Zr0.5Ti0.5Si (Pnma), random alloy; r²SCAN; average zirconium–silicon nearest-neighbour (NN) separation: 2.74 Å; average titanium–silicon nearest-neighbour (NN) separation: 2.68 Å
tetragonal NbDyO4 (I4_1/a), point defect Cl_O; r²SCAN with HSE06 band edges; unpaired-electron count n_unp at a net charge of +1: 0.00; unpaired-electron count n_unp at a net charge of 0: 1; unpaired-electron count n_unp at a net charge of -1: 0.00
BaAlF5 (P21/c), interstitial H, in the growth that favours it most; r²SCAN with HSE06 band edges; formation energy at the VBM for charge state +1: -3.59 eV; formation energy at the VBM for charge state 0: 3.70 eV; formation energy at the VBM for charge state -1: 9.44 eV
monoclinic Bi2Te4O11, point defect N_O, atomic position 4e: 0.37, 0.52, 0.04; r²SCAN with HSE06 band edges; ZPL energy for electron capture by the 0 charge state: 2.99 eV; Franck–Condon relaxation energy on electron trapping by the 0 charge state: 1.16 eV; average phonon energy for electron capture in charge state 0: 41 meV; lower bound on the HR factor for electron capture at charge 0: 28.0; classical nonradiative multiphonon (NMP) barrier for electron capture in charge state 0: 0.72 eV; free-to-bound emission peak (radiative electron capture, initial q = 0): 1.83 eV
tetragonal GaInAg2Te4 (I-4), (0 0 1) face, terminated by half a layer of Te, with AgGa beneath and, on the other side, terminated by half a layer of Te, with AgIn beneath; r²SCAN+rVV10; averaged surface energy E_surf: 0.58 J m-2; mean tensile surface stress averaged over in-plane directions: 0.7 N/m
tetragonal Ti8SrBa7O24 (I4mm), point defect V_Ti, Wyckoff site 8c, atomic coordinates 0.25, 0.25, 0.88; r²SCAN with HSE06 band edges (remark: By its imaginary polar vibration the perfect crystal would distort at 0 K, and these numbers are for the undistorted form); (2+/+) thermodynamic transition level above the valence band edge: 0.30 eV; (2+/+) thermodynamic transition level below the conduction band edge: 3.01 eV
cubic GaIn7P8 (F-43m), point defect P_Ga; HSE (remark: further charges may be stable); (2+/+) thermodynamic transition level above the valence band edge: 0.77 eV; (2+/+) thermodynamic transition level below the conduction band edge: 0.63 eV; (+/0) thermodynamic transition level above the valence band edge: 0.95 eV; (+/0) thermodynamic transition level below the conduction band edge: 0.45 eV
NpBr2F (R3m); r²SCAN+rVV10; nearest-neighbour Np–F distance: 2.39 Å; nearest-neighbour Br–F distance: 3.07 Å; nearest-neighbour Np–Br distance: 3.08 Å
AgInTeSe (I212121), neutral Te vacancy, Te-rich; r²SCAN+rVV10; E_f: 1.93 eV
Zn2Ti3O8 (P4332), interstitial Zn; r²SCAN with HSE06 band edges (remark: further charges may be stable); emission linewidth at room temperature for hole capture by the +1 charge state: 0.58 eV
cubic SnSrF6 (Fm-3m), (1 1 0) face, terminated by 2 F, with SrSnF2 beneath; r²SCAN; vertical relaxation of surface fluorine (negative towards the centre of the slab): -0.08 Å
CaF2, B_i migration, fluorite-type, q = +3; RPA+ on HSE06's orbitals (remark: 1 of the search's elastic bands or relaxations gave no result, which could hide a lower path; this method missed its lab check); E_mig for diffusion in three dimensions: 0.88 eV